Computed values

An O atom (bonded to 2 In, 1 Ga and 1 Zn at 1.87 to 2.41 Å) in low-density a-InGaZnO₄ (ρ = 5.53 g/cm³) (defect-free, quenched sample 4) was studied in LAK on r2SCAN geometries (remark: such values missed their lab check; a learned potential made the glass), where its quadrupole coupling C_Q of ¹⁷O equals -2.33 MHz.
Within HSE06 ΔSCF on r2SCAN+rVV10 geometries, a surface Zr atom (bonded to 7 O; 1.6 Å below the adsorbate-free surface's top heavy atom) beside reacted HCOOH (split into CHO2 (on Zr) and H (on O)) on hydroxylated monoclinic ZrO₂(1̄11) surface (4.5 bridging OH/nm²) (coverage 0.75 per nm²) (remark: its lab check passed, but had no case like this; its calibration, in a metal, may not carry over; other products may be lower; less sure for a transition metal in a compound) is found to have a core-level Zr 3d5/2 binding energy (from the vacuum level of the adsorbate-free surface, calibrated to one measured line) of 185.90 eV.
Interstitial F in zinc-blende InAs (space group F-43m) (charge -1, no free-carrier scattering, 1e20 defects/cm³) was studied in HSE06 (partly with r2SCAN force constants) + T-matrix and Boltzmann transport (remark: the same calculation in r2SCAN missed its lab check on dopants that give free carriers; the defect's scattering is probably a little low), where its mean phonon-defect scattering rate (0.5 THz) equals 0.061 ns⁻¹, its mean phonon-defect scattering rate (1 THz) equals 2.2 ns⁻¹, its mean phonon-defect scattering rate (1.5 THz) equals 61 ns⁻¹ and its mean phonon-defect scattering rate (2 THz) equals 31 ns⁻¹.
Tetrakis(dimethylamido)hafnium adsorbed on a full inhibitor layer of 1,2,4-triazole (bound by triazole + OH* → C2H2N3* + H2O; 3.4 per nm²) on amorphous SiO₂ with 4.1×10¹⁴ OH/cm² (1.45 nm² cell) was studied in transition-state theory on optB88-vdW//r2SCAN+rVV10 (remark: not checked against measurements; one patch of a glass that a learned potential made; the slab has a lower form; with estimated vibrations), where its Arrhenius activation energy of molecular desorption (250 °C) equals 1.20 eV, its log10 of the rate constant of molecular desorption in s⁻¹ (150 °C) equals 7.5, its log10 of the rate constant of molecular desorption in s⁻¹ (250 °C) equals 10.3 and its log10 of the rate constant of molecular desorption in s⁻¹ (350 °C) equals 12.1.
Within LAK on r2SCAN geometries, a Zn atom (bonded to 4 O at 1.89 to 2.39 Å) in a-In–Ga–Zn–O with cation ratio In:Ga:Zn = 3:1:2 (defect-free, quenched sample 3) (remark: such values missed their lab check; a learned potential made the glass) is found to have a quadrupole coupling C_Q of ⁶⁷Zn of 42.1 MHz.
Within vdW-DF2, AlCl₃ on the W-ended clean WC(0001) slab (coverage 1.14 per nm², intact) (remark: the same calculation in r2SCAN+rVV10 missed its lab check; at best metastable, as a reacted form is lower in r2SCAN+rVV10) is found to have an adsorption energy (against half a free Al2Cl6 molecule) of -1.15 eV.
Within r2SCAN+rVV10, a rutile cell of 16 TiO₂ formula units with 2 Ti replaced with Al and 1 O atom removed (lowest arrangement found, (101) film strained 50% of the way to the lattice of MoO2, space group P1) (remark: not checked against measurements; the rutile cell can't hold a distortion that may lower it; for one orientation of the dopants) is found to have a strain energy relative to the stress-free cell of 30.7 meV per formula unit, a mean in-plane stress (positive if tensile) of 6.6 GPa, a strain imposed on the film's plane through the basal lattice constant (positive if tensile) of 3.06 % and a strain imposed on the film's plane through lattice constant c (positive if tensile) of -2.72 %.
Ru(C6H6)(chd) adsorbed on Ru(0001) precovered with 10.1 H per nm² (1.59 nm² cell, chd: 1,3-cyclohexadiene) was studied in optB88-vdW//rev-vdW-DF2 (remark: the same calculation in rev-vdW-DF2 missed its lab check on clean surfaces; the search may have missed a lower arrangement of the layer), where its adsorption energy (negative if bound) equals -1.35 eV and its change in adsorption energy from the clean surface (positive if weaker) equals 0.30 eV.